| Crystal | Symmetry | Case | Functional | Remark | Result | lab value |
|---|---|---|---|---|---|---|
| I-42d zinc tin antimonide (100) on I-42d copper indium telluride (001), coincidence cell 2 | - | - | r²SCAN+rVV10 with HSE06 band edges | not checked against measurements | valence band discontinuity ΔE_v (positive if higher in ZnSnSb2) 0.16 eV; conduction band discontinuity ΔE_c (positive if higher in ZnSnSb2) -0.31 eV | - |
| Cu2PO4 | #2 | at T = 300 K | DFT (r2SCAN) | - | median phonon lifetime (heat-carrying modes, minimum-κ direction) 1.7 ps | - |
| K2Mn2O3 | #14 | - | r²SCAN + SOC | - | magnetocrystalline anisotropy energy per unit volume 0.021 MJ/m³; magnetocrystalline anisotropy energy 0.0072 meV per magnetic atom | - |
| RbCu2TaTe4 | Ama2 | - | r²SCAN + SOC | The undoped crystal's own electrons and holes change the coefficient by 10 μV/K or more up to 10¹⁸ per cm³ at 900 K, and the second set's often at heavier doping and lower temperature too. Those values hang on the gap, and on giving electrons and holes the same relaxation time. r2SCAN usually makes a gap too narrow. HSE06 gives these bands a gap of 1.70 eV | 600 K thermoelectric power (TEP) without doping 564 μV K⁻¹ | - |
| C18H17BrO4 | #2 | - | r²SCAN+rVV10 shifted to the HSE06 gap | - | V_d 5.3 | - |
| NbVFe | Imma | - | r²SCAN + SOC | - | m_L(Nb) with spins along the a direction -0.013 μB; m_L(V) with spins along the a direction -0.014 μB; m_L(Fe) with spins along the a direction 0.036 μB; orbital moment μ_L of Fe for spins parallel to the c axis 0.041 μB | - |
| PoO2 | #225 | Po_i defect, at the allowed chemical potentials that minimize its formation energy | r²SCAN with HSE06 band edges | - | ΔE_f(q = +2) with the Fermi energy at the VBM 0.91 eV | - |
| CaSnSe2 | #123 | Sn-119 Moessbauer spectrometry | r²SCAN+rVV10 | - | tin quadrupole splitting Δ -0.05 mm/s; main component V_zz of the EFG tensor at Sn 0.63 ×10²¹ V/m² | - |
| IrSn2 | #64 | - | DFT (r2SCAN) | - | main component V_zz of the EFG tensor at Ir -2.43 ×10²¹ V/m²; EFG asymmetry (Ir) 0.27; absolute value of eQV_zz/h at the iridium nucleus 48.0 MHz; highest nuclear quadrupole resonance frequency of iridium 24.3 MHz | - |
| YIr3P | #107 | - | DFT (r2SCAN) | - | width of the hyperbolic frequency range 0.00 eV | - |
| La2ZnTiO6 | #14 | vanadium-for-zinc substitution | r²SCAN with HSE06 band edges | further charges may be stable | emission linewidth at 300 K for electron capture by the +3 charge state 0.60 eV | - |
| F-43m zinc telluride (110) on Fm-3m lead telluride (100) | - | - | r²SCAN+rVV10 with HSE06 band edges | this method missed its lab check | valence band discontinuity ΔE_v (positive if higher in ZnTe) -0.25 eV; conduction band discontinuity ΔE_c (positive if higher in ZnTe) 1.58 eV | - |
| IrTlPbH6 | P3m1 | 193Ir Mössbauer spectrum | DFT (r2SCAN) | - | iridium quadrupole splitting Δ -1.58 mm/s; main component V_zz of the EFG tensor at Ir -10.3 ×10²¹ V/m²; EFG asymmetry (Ir) 0.00 | - |
| BaIr2F12 | P-1 | - | r²SCAN+rVV10 | - | absolute value of eQV_zz/h at the iridium nucleus 816 MHz; highest nuclear quadrupole resonance frequency of iridium 408 MHz | - |
| CaIrSi | #129 | Ir-193 Moessbauer spectrometry | DFT (r2SCAN) | - | iridium quadrupole splitting Δ 1.10 mm/s; main component V_zz of the EFG tensor at Ir 7.12 ×10²¹ V/m²; EFG asymmetry (Ir) 0.00 | - |
| Sr4In3Ge | Pmm2 | - | DFT (r2SCAN) | - | main component V_zz of the EFG tensor at Ge -7.12 ×10²¹ V/m²; absolute value of eQV_zz/h at the germanium nucleus 33.8 MHz; highest nuclear quadrupole resonance frequency of germanium 5.18 MHz | - |
| delafossite YCuO2 | R-3m | - | GW (G0W0 from r²SCAN) | - | theoretical band gap E_g 4.21 eV | YCuO2 (phase not stated): optical gap 3.5 eV |
| Ca2Ir2O7 | #227 | Ir-193 Moessbauer spectrometry | DFT (r2SCAN) | - | Ir isomer shift relative to Ir metal -0.24 mm/s; EFG asymmetry (Ir) 0.01 | - |
| Ti4FeZn3 | #123 | - | DFT (r2SCAN) | - | A^U 1.6 | - |
| Pnma nickel monosilicide (111) with a Pnma titanium monoboride (001) overlayer | - | - | r²SCAN+rVV10 | the work of separation and contact potential missed their lab checks | contact potential difference (CPD) -1.13 eV | - |
| SrCa8Ir2 | #12 | - | DFT (r2SCAN) | - | electron population outside the atomic regions per formula unit 0.49 | - |
| Sr2MnTiO5 | Ima2 | - | DFT (r2SCAN) | - | T_ord (mean field) 204 K; magnon bandwidth 19 meV; max. magnon speed 7.6 km s⁻¹ | - |
| Cu2CdGeSe3S | #8 | - | DFT (r2SCAN) | - | hole polaron effective mass 0.62 m_0 | - |
| K2ZrSi3O9 | #176 | n-type conduction | r²SCAN + SOC | - | peak thermoelectric power factor per relaxation time at 300 K for a thermopower magnitude of 100 μV/K or more 3.0 ×10¹⁰ W/(m K² s) | - |
| Ta2PtSe7 | #12 | - | r²SCAN + SOC | The undoped crystal's own electrons and holes change the coefficient by 10 μV/K or more up to 10²⁰ per cm³ at 300 K, up to 10²¹ at 600 K and up to 10²¹ at 900 K, and the second set's often at heavier doping and lower temperature too. Those values, of which some even have their sign reversed, hang on the overlap, and on giving electrons and holes the same relaxation time. r2SCAN can close a real gap | undoped Seebeck coefficient α at 300 K (scattering rate ∝ DOS) -7 μV K⁻¹ | - |
| MgMoO4·H2O | #2 | H_i defect | hybrid DFT (HSE06) | - | (1+/0) level relative to the valence band maximum 4.11 eV; (1+/0) level's depth below the conduction band minimum 1.59 eV; (0/1-) level relative to the valence band maximum 4.90 eV; (0/1-) level's depth below the conduction band minimum 0.79 eV | - |
| CaMgB14 | #74 | V_B defect, 8h position, fractional coordinates 0, 0.14, 0.38 | hybrid DFT (HSE06) | - | (1-/2-) level's depth below the conduction band minimum 0.15 eV | - |
| Ag3Au2Ge | #74 | - | DFT (r2SCAN) | - | main component V_zz of the EFG tensor at Au -11.4 ×10²¹ V/m²; EFG asymmetry (Au) 0.96; absolute value of eQV_zz/h at the gold nucleus 150 MHz; highest nuclear quadrupole resonance frequency of gold 86.0 MHz | - |
| FeNi2Pd8 | C2/m | - | DFT (r2SCAN) | - | ⟨V_Bader⟩(Fe) 10.6 Å3; ⟨V_Bader⟩(Ni) 11.1 Å3; ⟨V_Bader⟩(Pd) 15.3 Å3 | - |
| Ba2IrGa | R3m | - | r²SCAN+rVV10 | - | theoretical band gap in the presence of spin-orbit coupling 0.00 eV | - |
| Bi4SnTe7 | #164 | holes | r²SCAN + SOC | The undoped crystal's own electrons and holes change the coefficient by 10 μV/K or more up to 10¹⁹ per cm³ at 300 K, up to 10²⁰ at 600 K and up to 10²⁰ at 900 K, and the second set's often at heavier doping and lower temperature too. Those values, of which some even have their sign reversed, hang on the gap, and on giving electrons and holes the same relaxation time. r2SCAN usually makes a gap too narrow. HSE06 gives these bands a gap of 0.06 eV | 600 K Seebeck coefficient when doped to 1e+18 carriers per cubic centimeter 14 μV K⁻¹; 600 K Seebeck coefficient when doped to 1e+19 carriers per cubic centimeter 35 μV K⁻¹ | - |
| Ir2AuZn8 | #65 | Ir-193 Moessbauer spectrometry | DFT (r2SCAN) | - | iridium quadrupole splitting Δ -1.11 mm/s; main component V_zz of the EFG tensor at Ir -6.55 ×10²¹ V/m²; EFG asymmetry (Ir) 0.80 | - |